First-principles data

r²SCAN+rVV10 predicts that the reaction Si3H8 → SiH2(SiH3)* + SiH3* on clean p(2×2)-reconstructed Ge(100) surface with asymmetric dimers (1.28 nm² cell) has a Si-Ge distance at the transition state (a bond that the reaction forms, shorter of two) of 2.65 Å, a Si-Ge distance at the transition state (a bond that the reaction forms, longer of two) of 2.77 Å, a Si-Si separation in the transition state, bond broken in the reaction of 2.50 Å and a lower limit on the imaginary-mode wavenumber at the TS of 198 cm-1.